Relaxed structures from a DFT study of the ligand transfer F* + Hhfac → hfac* + HF, which hands hfac to a top Zr atom (originally bonded to 6 F) on β-ZrF4(100)

They can include metastable forms and reference structures, such as a clean host or a free molecule. Learned potentials proposed many of the starting structures, and made any amorphous part.

A slab (C5F134H2O2Zr32), relaxed in r2SCAN+rVV10 with the first 54 atoms held:
175
Lattice="12.5928 0 0 3.1541 12.1914 0 0 0 30" pbc="T T F"
F 8.293 0.229 6.013
F 3.203 1.425 6
F 3.574 6.325 6.014
F 11.076 7.521 6
F 10.513 4.226 6.604
F 6.764 6.041 6.618
F 5.794 10.322 6.604
F 14.638 12.137 6.617
F 1.495 4.386 6.896
F 9.369 10.482 6.896
F 5.878 0.895 7.079
F 13.751 6.991 7.079
F 4.005 3.724 7.285
F 11.879 9.819 7.285
Zr 4.113 1.719 7.613
Zr 2.83 5.574 7.57
Zr 11.987 7.815 7.613
Zr 10.704 11.67 7.57
F 10.845 2.102 8.087
F 6.126 8.197 8.088
F 8.74 5.354 8.188
F 4.021 11.45 8.188
F 11.486 5.972 8.32
F 6.767 12.068 8.32
F 4.787 5.819 8.4
F 12.66 11.915 8.4
Zr 11.532 0.152 8.48
Zr 10.416 4.125 8.471
Zr 6.812 6.248 8.48
Zr 5.697 10.221 8.471
F 7.436 0.999 9.049
F 2.662 2.151 9
F 2.717 7.094 9.049
F 10.536 8.247 9.001
F 0.376 1.393 9.327
F 5.309 2.244 9.284
F 8.855 3.015 9.265
F 12.305 3.808 9.312
F 6.688 4.335 9.289
F 8.249 7.488 9.327
F 13.182 8.34 9.285
F 4.135 9.111 9.265
F 7.586 9.904 9.312
F 14.561 10.431 9.289
F 2.225 4.56 9.396
F 10.1 10.656 9.396
F 10.72 0.757 10.428
Zr 7.088 2.545 10.386
Zr 1.327 2.974 10.4
F 10.132 5.055 10.414
F 6.001 6.853 10.428
Zr 2.369 8.641 10.386
Zr 9.201 9.069 10.4
F 5.413 11.15 10.414
F 14.076 7.051 11.442
F 9.713 7.286 11.45
F 6.216 0.955 11.452
F 1.831 1.196 11.456
F 8.644 1.65 11.488
F 3.094 3.342 11.493
F 8.031 4.058 11.452
F 13.394 4.64 11.544
F 3.917 7.733 11.489
F 10.966 9.44 11.484
F 13.489 9.572 11.542
F 3.307 10.151 11.463
F 8.664 10.742 11.54
F 12.28 2.46 11.566
F 5.627 3.475 11.562
F 7.574 8.548 11.569
Zr 9.382 5.388 12.34
Zr 4.663 11.489 12.345
F 12.21 0.095 12.373
Zr 10.613 1.463 12.369
F 10.292 3.486 12.4
F 7.494 6.193 12.364
Zr 5.885 7.56 12.368
F 5.58 9.579 12.351
F 12.957 11.782 12.738
F 5.097 5.681 12.762
F 11.39 5.683 12.782
F 6.66 11.779 12.787
F 2.694 5.186 13.126
F 10.558 11.268 13.128
F 4.605 1.784 13.154
Zr 4.294 3.814 13.174
Zr 13.405 5.991 13.162
F 12.475 7.886 13.163
Zr 12.175 9.913 13.163
Zr 8.674 12.078 13.16
F 1.484 0.656 13.99
F 6.904 1.231 13.996
F 9.288 1.767 13.97
F 13.09 4.055 14.045
F 8.59 4.319 14.005
F 9.377 6.733 13.968
F 2.181 7.372 13.966
F 4.583 7.899 13.978
F 10.515 8.931 14.007
F 14.107 9.761 14.027
F 8.353 10.149 14.042
F 3.96 10.416 14.008
F 11.802 1.859 14.099
F 2.658 2.843 14.05
F 6.212 3.627 14.086
F 7.091 7.965 14.078
F 4.849 0.195 15.102
Zr 7.82 2.702 15.111
F 4.16 4.616 15.101
F 12.774 6.299 15.113
Zr 8.862 8.403 15.117
Zr 3.09 8.851 15.118
F 12.035 10.671 15.106
Zr 0.969 2.322 15.168
F 9.617 3.195 16.037
F 8.29 0.937 16.245
F 2.643 1.483 16.229
F 6.078 2.206 16.224
F 8.089 6.788 16.222
F 3.475 7.042 16.188
F 10.501 7.555 16.191
F 13.936 8.365 16.24
F 4.864 9.176 16.194
F 9.757 9.987 16.236
F 1.905 3.905 16.265
F 2.736 10.48 16.317
F 0.256 0.713 16.354
F 12.183 3.107 16.459
F 7.429 4.209 16.526
F 7.459 9.158 16.475
Zr 4.505 1.138 17.048
Zr 3.361 5.153 17.04
F 11.454 5.372 17.12
F 5.437 5.708 17.068
Zr 12.382 7.222 17.053
Zr 11.219 11.207 17.066
F 6.747 11.446 17.166
F 13.272 11.51 17.285
F 4.139 3.234 17.38
F 14.098 6.064 17.449
F 11.908 9.249 17.393
F 9.362 12.152 17.393
Zr 10.603 3.583 17.868
Zr 7.298 5.736 17.883
Zr 6.032 9.627 17.926
F 11.014 1.526 17.993
Zr 15.187 11.865 17.976
F 9.257 5.358 18.21
F 4.509 11.048 18.162
F 6.859 7.651 18.41
F 8.966 2.918 18.631
F 15.001 9.731 18.728
F 4.467 8.614 18.755
H 3.279 9.202 18.781
F 4.334 1.113 18.916
F 3.628 5.445 18.878
F 12.185 7.168 18.922
F 11.243 11.286 18.942
O 0.691 1.064 19.073
F 1.966 3.323 19.318
F 11.695 3.834 19.409
F 6.769 4.956 19.505
F 6.892 10.109 19.53
O 14.313 11.853 19.875
C 0.535 1.663 20.17
C 1.614 2.717 20.461
C 11.197 0.43 20.888
F 2.693 2.115 20.968
C 12.129 1.423 21.115
F 1.201 3.639 21.326
F 8.927 0.683 21.378
C 10.059 0.19 21.887
H 12.085 2.019 22.011
F 13.052 11.079 22.11
F 10.293 0.796 23.057

A slab (C5F133HO2Zr32), relaxed in r2SCAN+rVV10 with the first 54 atoms held:
173
Lattice="12.5928 0 0 3.1541 12.1914 0 0 0 30" pbc="T T F"
F 8.293 0.229 6.013
F 3.203 1.425 6
F 3.574 6.325 6.014
F 11.076 7.521 6
F 10.513 4.226 6.604
F 6.764 6.041 6.618
F 5.794 10.322 6.604
F 14.638 12.137 6.617
F 1.495 4.386 6.896
F 9.369 10.482 6.896
F 5.878 0.895 7.079
F 13.751 6.991 7.079
F 4.005 3.724 7.285
F 11.879 9.819 7.285
Zr 4.113 1.719 7.613
Zr 2.83 5.574 7.57
Zr 11.987 7.815 7.613
Zr 10.704 11.67 7.57
F 10.845 2.102 8.087
F 6.126 8.197 8.088
F 8.74 5.354 8.188
F 4.021 11.45 8.188
F 11.486 5.972 8.32
F 6.767 12.068 8.32
F 4.787 5.819 8.4
F 12.66 11.915 8.4
Zr 11.532 0.152 8.48
Zr 10.416 4.125 8.471
Zr 6.812 6.248 8.48
Zr 5.697 10.221 8.471
F 7.436 0.999 9.049
F 2.662 2.151 9
F 2.717 7.094 9.049
F 10.536 8.247 9.001
F 0.376 1.393 9.327
F 5.309 2.244 9.284
F 8.855 3.015 9.265
F 12.305 3.808 9.312
F 6.688 4.335 9.289
F 8.249 7.488 9.327
F 13.182 8.34 9.285
F 4.135 9.111 9.265
F 7.586 9.904 9.312
F 14.561 10.431 9.289
F 2.225 4.56 9.396
F 10.1 10.656 9.396
F 10.72 0.757 10.428
Zr 7.088 2.545 10.386
Zr 1.327 2.974 10.4
F 10.132 5.055 10.414
F 6.001 6.853 10.428
Zr 2.369 8.641 10.386
Zr 9.201 9.069 10.4
F 5.413 11.15 10.414
F 1.833 1.197 11.445
F 14.076 7.045 11.429
F 9.7 7.284 11.45
F 6.221 0.963 11.467
F 8.645 1.647 11.488
F 3.093 3.349 11.499
F 8.028 4.053 11.461
F 13.399 4.644 11.539
F 3.918 7.737 11.486
F 10.965 9.425 11.491
F 3.309 10.155 11.458
F 8.663 10.742 11.538
F 12.28 2.463 11.567
F 5.622 3.48 11.553
F 7.561 8.557 11.56
F 13.498 9.568 11.561
Zr 9.379 5.384 12.347
Zr 4.66 11.492 12.343
F 12.209 0.101 12.367
Zr 10.607 1.463 12.369
F 10.288 3.483 12.399
F 7.493 6.192 12.367
Zr 5.888 7.564 12.363
F 5.572 9.588 12.38
F 12.962 11.78 12.746
F 5.099 5.684 12.757
F 11.39 5.681 12.772
F 6.663 11.784 12.772
Zr 13.406 5.998 13.147
F 12.469 7.883 13.15
F 10.558 11.261 13.101
F 4.62 1.787 13.169
Zr 4.309 3.817 13.174
F 2.695 5.187 13.153
Zr 12.168 9.914 13.174
Zr 8.671 12.071 13.17
F 2.182 7.391 13.932
F 1.496 0.675 13.963
F 9.277 1.765 13.979
F 2.667 2.852 14.034
F 13.071 4.053 14.019
F 8.612 4.317 14.031
F 9.383 6.74 13.961
F 4.582 7.895 13.965
F 8.374 10.14 14.044
F 3.896 10.438 14.009
F 6.901 1.185 14.051
F 11.794 1.867 14.094
F 6.245 3.608 14.066
F 7.091 7.969 14.068
F 10.537 8.93 14.057
F 14.073 9.764 14.08
F 4.796 0.171 15.103
Zr 0.978 2.353 15.13
Zr 7.817 2.692 15.138
F 4.211 4.6 15.106
F 12.772 6.288 15.099
Zr 8.849 8.387 15.136
Zr 3.098 8.831 15.113
F 12.002 10.724 15.11
F 9.628 3.167 16.075
F 3.503 7.028 16.149
F 4.866 9.266 16.107
F 0.255 0.664 16.229
F 2.598 1.513 16.229
F 6.048 2.184 16.223
F 1.908 3.957 16.208
F 8.06 6.754 16.186
F 10.483 7.511 16.219
F 13.939 8.316 16.226
F 8.281 0.943 16.299
F 9.744 9.949 16.271
F 12.218 3.049 16.495
F 7.431 9.149 16.461
F 15.259 10.366 16.452
F 7.428 4.184 16.556
Zr 3.38 5.155 17.044
Zr 12.384 7.204 17.043
Zr 4.46 1.106 17.052
F 11.509 5.33 17.132
F 5.455 5.729 17.132
Zr 11.193 11.196 17.071
F 6.62 11.471 17.204
F 13.255 11.499 17.314
F 4.105 3.216 17.363
F 11.924 9.24 17.362
F 9.325 12.118 17.382
F 14.119 6.073 17.453
Zr 10.626 3.577 17.898
Zr 7.334 5.737 17.914
Zr 5.982 9.53 17.947
Zr 15.205 11.913 17.85
F 11 1.493 18.012
F 9.304 5.348 18.193
F 4.337 10.862 18.273
F 7.122 7.658 18.468
F 4.637 8.296 18.53
F 8.999 2.93 18.689
F 4.338 1.125 18.924
F 3.591 5.348 18.897
F 12.176 7.166 18.912
F 11.221 11.256 18.949
O 0.721 1.086 18.977
F 11.755 3.71 19.427
F 2.105 3.194 19.539
F 6.812 4.948 19.532
F 6.758 10.12 19.563
O 14.597 11.469 19.761
C 0.658 1.443 20.178
C 1.674 2.517 20.6
C 14.737 12.038 20.901
C 12.41 0.912 21.169
F 2.72 1.914 21.179
F 1.145 3.368 21.478
F 12.582 11.635 21.719
C 13.868 11.421 22.001
F 14.08 10.106 22.065
H 12.452 1.319 22.167
F 14.135 11.954 23.197
